clean (2 × 1) Ge(001) surface, band of the Ge-B stretch of BH2 bonded to two Ge (the lower in wavenumber of 2 such; one mode per cell) at the reacting site after the step BH3(g) → BH2* + H* (at the two atoms of one dimer (bare Ge and bare Ge)), supercell cross-section 2.6 nm² | r2SCAN+rVV10 (remark: not checked against measurements; other bonds also changed, which the equation doesn't show; the product may have lower forms) | infrared intensity per cell for polarization perpendicular to the surface: 0.2 km/mol
low-cristobalite SiO2(101) (single-silanol coverage: 4.9 nm⁻²), band of the skeletal bend at C bonded to three C and N (mixed with the skeletal bend at Mo bonded to three N and O; rock of CH3 bonded to C; one mode per cell) at the reacting site after the step O-H* + Mo(NtBu)2(NMe2)2 → O-Mo(NtBu)2(NMe2)* + HNMe2, supercell cross-section 1.6 nm² | DFT-PBEsol (remark: not checked against measurements; the product may have lower forms) | infrared intensity per cell for polarization perpendicular to the surface: 1.0 km/mol
β-phase Si3N4 (0001) surface with areal densities of 6.0 NH2/nm² and 6.0 NH/nm², band of the antisymmetric N-H stretch of weakly hydrogen-bonded NH2 bonded to Si (one mode per cell) at the reacting site after the step N-H* + RuCp2 → N-Ru(C5H5)* + CpH, supercell cross-section 1.5 nm² | HSE06-D3(BJ) (remark: not checked against measurements; the product may have lower forms) | infrared intensity per cell for polarization perpendicular to the surface: 19 km/mol
clean Ru(0001), band of the symmetric Ru-O stretch of O bonded to C and three Ru (mixed with the motion of the slab's own bonds; skeletal bend at Ru bonded to O and 9 Ru; one mode per cell) at the reacting site before the step OMe* → O* + CH3* (earlier: OMe is adsorbed alone), supercell cross-section 1.0 nm² | DFT-PBEsol (remark: not checked against measurements) | infrared intensity per cell for polarization perpendicular to the surface: 0.4 km/mol
otherwise clean Si(001)-2×1, band of the rock of SiH2 bonded to Ge and Si (mixed with the motion of the slab's own bonds; one mode per cell) at the reacting site before the step SiH2* → SiH* + H* (bridging neighbouring atoms of two dimers in one row (Si and Ge)), 2.4 nm² cell | r2SCAN+rVV10 (remark: not checked against measurements) | infrared intensity per cell for polarization perpendicular to the surface: 0.5 km/mol
a-InGaZnO4 terminated by OH at an areal density of 6.9 nm⁻², band of the antisymmetric C-H stretch of CH3 bonded to Ga (4 modes per cell) at the reacting site before the step O-GaMe2* + H2O → O-GaMe(OH)* + CH4 (earlier: GaMe3 binds at O-H and loses Me as CH4), supercell cross-section 1.2 nm² | DFT-PBEsol (remark: not checked against measurements; one small patch, and a learned potential made the glass; noisy force constants) | infrared intensity per cell for polarization perpendicular to the surface: 11 km/mol
clean Mo(110), band of the antisymmetric stretch of H bonded to Mo and Si (mixed with the symmetric stretch of H bonded to Mo and Si; one mode per cell) at the reacting site after the step SiH3* → SiH2* + H* (earlier: SiH4 dissociates at its bond to H), supercell cross-section 1.1 nm² | rev-vdW-DF2 (remark: not checked against measurements; the product may have lower forms) | infrared intensity per cell for polarization perpendicular to the surface: 0.9 km/mol
H/Si0.5Ge0.5(100)-(2×1) with two H per dimer (one on each atom), band of the bend of GeH bonded to Ge and two Si (2 modes per cell) at the reacting site after the step Si-H* + Hf(NMe2)4 → Si-Hf(NMe2)3* + HNMe2, supercell cross-section 1.2 nm² | DFT-PBEsol (remark: not checked against measurements; one random arrangement of the alloy; the product may have lower forms) | infrared intensity per cell for polarization perpendicular to the surface: 0.7 km/mol
hydroxylated α-Al2O3(0001), with 15.3 bridging OH per nm², band of the O-H stretch of OH bonded to two Al (one mode per cell) at the reacting site after the step O-SiMe3* + TiCl4 → O-TiCl3* + SiMe3Cl (earlier: SiMe3(NMe2) binds at O-H and loses NMe2 as HNMe2), 1.4 nm² cell | DFT-PBEsol (remark: not checked against measurements; the product may have lower forms) | infrared intensity per cell for polarization perpendicular to the surface: 14 km/mol
(NH2 + H)/GaN(10-10) at full coverage (one NH2 atop each surface Ga, one H atop each surface N), band of the antisymmetric N-H stretch of weakly hydrogen-bonded NH2 bonded to Ga (4 modes per cell) at the reacting site before the step N-H* + HfCl4 → N-HfCl3* + HCl, supercell cross-section 1.0 nm² | DFT-PBEsol (remark: not checked against measurements) | infrared intensity per cell for polarization perpendicular to the surface: 0.8 km/mol
hydroxylated (-111) face of monoclinic-phase HfO2 with singly coordinated OH at 2.3 nm⁻² and bridging OH at 2.3 nm⁻², band of the bend of OH bonded to two Hf (the higher in wavenumber of 2 such; one mode per cell) at the reacting site before the step O-H* + Ru(EtCp)(dmpd) → O-Ru(EtCp)* + Hdmpd (dmpd = 2,4-dimethylpentadienyl), supercell cross-section 1.3 nm² | DFT-PBEsol (remark: not checked against measurements) | infrared intensity per cell for polarization perpendicular to the surface: 0.0 km/mol
clean Rh(111), band of the symmetric Rh-C stretch of C bonded to O and three Rh (mixed with the motion of the slab's own bonds; one mode per cell) at the reacting site after the step Ni(CO)4 → Ni(CO)3* + CO*, supercell cross-section 1.0 nm² | r2SCAN+rVV10 (remark: not checked against measurements; the product may have lower forms) | infrared intensity per cell for polarization perpendicular to the surface: 0.0 km/mol
clean Ir(111), band of the skeletal bend at C bonded to Co, Ir and O (mixed with the Ir-C stretch of C bonded to Co, Ir and O; skeletal bend at Co bonded to six C and three Ir; the highest in wavenumber of 3 such; one mode per cell) at the reacting site after the step CoCp(CO)2 → Co(C5H5)(CO)* + CO*, supercell cross-section 1.0 nm² | r2SCAN+rVV10 (remark: not checked against measurements; the product may have lower forms) | infrared intensity per cell for polarization perpendicular to the surface: 9.5 km/mol
AlN(10-10), clean surface, band of the antisymmetric Al-N stretch of N bonded to three Al and Si (mixed with the Si-C stretch of CH3 bonded to Al and Si; the lower in wavenumber of 2 such; one mode per cell) at the reacting site after the step SiMe3(NMe2) → SiMe3* + NMe2*, supercell cross-section 0.9 nm² | r2SCAN+rVV10 (remark: not checked against measurements; the product may have lower forms) | infrared intensity per cell for polarization perpendicular to the surface: 2.2 km/mol